Simulation summary

Task: estimate the RPBE ΔSCF on r²SCAN+rVV10 geometries result for a surface Ta atom (bonded to 4 N, and to Cl of the adsorbate; 0.1 Å above the adsorbate-free surface's top heavy atom) beside reacted SiCl2 (split into ClSi (on N and Ta) and Cl (on Ta)) on bare cubic TaN(100), distorted (coverage 0.65 per nm²) (remark: its lab check passed, but had no case like this; the thin slab distorts; the surface is metastable, as it has a lower form; includes a rearrangement of the slab; the slab is probably too thin, so it may be 0.4 eV off; its calibration, in a metal, may not carry over; other products may be lower).
Answer: core-level Ta 4f7/2 binding energy (from the Fermi level, calibrated to one measured line) 23.89 eV

Q: What does r²SCAN ΔSCF on r²SCAN+rVV10 geometries give for a Ta atom (bonded to 5 O, and to O of the surface) of intact adsorbed Ta(OEt)5 on hydroxylated α-Al2O3(0001), with 15.3 bridging OH per nm² (coverage 0.73 per nm²) (remark: its lab check passed, but had no case like this; its calibration, in a metal, may not carry over; less sure for a transition metal in a compound)?
A: The core-level Ta 4f7/2 binding energy (from the vacuum level of the adsorbate-free surface, calibrated to one measured line) is 30.60 eV.